Calculated properties

| Formula | Symmetry | System | Method | Remark | Result |
|---|---|---|---|---|---|
| reaction SO2F2(g) + e⁻ → SOF2⁺(g) + O(g) + 2e⁻ | - | - | PBE0-D3(BJ)//ωB97X-D3(BJ) | not checked against measurements | thermodynamic threshold energy at 0 K 16.18 eV |
| thermal ALD of RuAl on Al-terminated RuAl(100) from Ru(EtCp)2, then Al(CH3CH(CH2)CH3)3 | - | doses: 10 Pa for 2 s then 100 Pa for 10 s, with 5 s purges | a mean-field microkinetic model on RPBE//rev-vdW-DF2 (worse than guessing on published processes) | this model missed its lab check; depends on steps whose barriers are unknown; the model has no sink for the precursor's carbon, so any that stays limits growth; no growth of RuAl; that may be false, as this functional puts deposition too far uphill | net Al GPC at 400 °C 0.00 atoms/nm²; net Ru GPC at 400 °C 0.00 atoms/nm² |
| H-terminated 4H-SiC(0001) (one H per surface Si atom) | - | reaction Si-H* + Hf(NMe2)4 → Si-NMe2* + HfH(NMe2)3 (Hf(NMe2)4 = tetrakis(dimethylamido)hafnium), cell footprint 0.98 nm² | rev-vdW-DF2//r2SCAN+rVV10 | not checked against measurements; on the hexagonally stacked one of this polytype's two terraces; the gaseous product is hardly bound there | reaction energy from the separated reactants to the adsorbed products 1.41 eV |
| reaction between adsorbed H2O and one oxygen adatom giving 2 surface-bound OH species on the aluminum-terminated (110) face of Al3Ti | - | - | RPBE//rev-vdW-DF2 | not checked against measurements | ΔE_rxn (species adsorbed separately) -0.26 eV |
| gallium monoarsenide | F-43m | ordered Be-for-Ga substitution (1 per 8 Ga sites), cell formula Ga7BeAs8, SG F-43m, charge 0, tensile axis [111], other σij = 0 | r2SCAN meta-GGA | on a coarse k-mesh that may miss the band edges | band gap at the r2SCAN peak stress (highest occupied to lowest unoccupied level, zero if the solute adds carriers) 0.00 eV |
| Br⁻ production by DEA to gas-phase GeCl2Br with GeCl2 as the neutral fragment | - | - | r2SCAN-D4//ωB97X-D3(BJ) | not checked against measurements | thermodynamic threshold energy at 0 K -1.71 eV |
| In3AlAs4 | P-43m | point defect H(i), alloy with ordered site occupancies | r2SCAN+rVV10 with HSE06 band edges | a lower state may be missing; spin-orbit coupling matters here, and is left out | transition level ε(+/-) measured from the VBM 0.83 eV; transition level ε(+/-) measured down from the CBM 0.20 eV |
| bilayer of α-In2Se3-type Ga2S3 (fourfold side up) on α-In2Se3-type Ga2S3 (fourfold side down) with its upper layer shifted 1/6 of the cell's long diagonal from AbBcA AcBbA stacking | - | sites lettered from the bottom, anions in capitals, AbBcA BaCcB is at 1/3 | r2SCAN+rVV10 | not checked against measurements | E_tot − E_tot(AbBcA BaCcB stacking) 41.02 meV per unit cell; interlayer distance between facing atomic planes 3.439 Å; Δφ (electrostatic potential in vacuum, above minus below) 16.7 mV |